P-4m2 Si3Ge doped with 1.5×10²¹ cm⁻³ B (12.5% of the Ge sites), ordered alloy phase, periodic dopants in the neutral charge state, undoped r2SCAN lattice vectors, spin-orbit effects omitted / DFT-r2SCAN (remark: the same calculation in HSE06 missed its lab check) / optical effective mass along c (undoped host with as many holes in rigid bands): 0.374 m_e / optical effective mass perpendicular to c (undoped host with as many holes in rigid bands): 0.373 m_e
P-doped 4H-SiC (P6₃mc, 1.0×10²¹ cm⁻³, 2.08% of C sites substituted), neutral dopants periodically arranged on hexagonal sites (4 Si neighbors, symmetry 3m), undoped lattice constants from r2SCAN, SOC omitted / DFT-r2SCAN (remark: the same calculation in HSE06 missed its lab check; another form is close in energy, and other methods may prefer it) / optical effective mass along c (undoped host with as many electrons in rigid bands): 0.613 m_e / optical effective mass perpendicular to c (undoped host with as many electrons in rigid bands): 0.374 m_e
ZnO:Sc (P63mc, [Sc] = 1.2×10²¹ cm⁻³, 2.78% of Zn sites), neutral dopants in a periodic supercell, undoped r2SCAN lattice parameters, without SOC / DFT-r2SCAN (remark: the same calculation in HSE06 missed its lab check) / optical effective mass along c (undoped host with as many electrons in rigid bands): 0.457 m_e / optical effective mass perpendicular to c (undoped host with as many electrons in rigid bands): 0.477 m_e
InGaZnO4:Ge (R3m, 11.1% substitution on the Ga site, [Ge] = 1.4×10²¹ cm⁻³), host crystal with unmixed Ga and Zn layers at its undoped r2SCAN lattice constants, regularly spaced neutral dopants, without spin-orbit effects / LAK on r2SCAN geometries (remark: the same calculation in HSE06 missed its lab check) / optical effective mass along c (undoped host with as many electrons in rigid bands): 0.518 m_e / optical effective mass perpendicular to c (undoped host with as many electrons in rigid bands): 0.444 m_e
SnO2:P (P42/mnm, 4.17% of the Sn sublattice, [P] = 1.1×10²¹ cm⁻³), neutral dopants in a periodic supercell, undoped r2SCAN lattice parameters, without SOC / LAK on r2SCAN geometries (remark: the same calculation in HSE06 missed its lab check) / optical effective mass along c (undoped host with as many electrons in rigid bands): 0.358 m_e / optical effective mass perpendicular to c (undoped host with as many electrons in rigid bands): 0.439 m_e
InGaZnO4:Ti (R3m, 25% substitution on the Zn site, [Ti] = 3.1×10²¹ cm⁻³), host crystal with unmixed Ga and Zn layers at its undoped r2SCAN lattice constants, regularly spaced neutral dopants, without spin-orbit effects / DFT-r2SCAN (remark: the same calculation in HSE06 missed its lab check; dopant states pin the Fermi level, so the carrier count is an estimate) / optical effective mass along c (undoped host with as many electrons in rigid bands): 1.01 m_e / optical effective mass perpendicular to c (undoped host with as many electrons in rigid bands): 0.533 m_e
ZnO:Y (P63mc, [Y] = 2.6×10²¹ cm⁻³, 6.25% of Zn sites), neutral dopants in a periodic supercell, undoped r2SCAN lattice parameters, without SOC / DFT-r2SCAN (remark: the same calculation in HSE06 missed its lab check) / optical effective mass along c (undoped host with as many electrons in rigid bands): 0.570 m_e / optical effective mass perpendicular to c (undoped host with as many electrons in rigid bands): 0.592 m_e
2H-phase WS2 (P63/mmc) with 4.17% Nb-for-W substitution (dopant concentration 7.7×10²⁰ cm⁻³), bulk layered compound, periodic impurities in the neutral charge state, lattice vectors from r2SCAN+rVV10 before doping, SOC off / HSE06 on r2SCAN+rVV10 geometries (remark: this method missed its lab check) / optical effective mass along c (undoped host with as many holes in rigid bands): 0.889 m_e / optical effective mass perpendicular to c (undoped host with as many holes in rigid bands): 0.682 m_e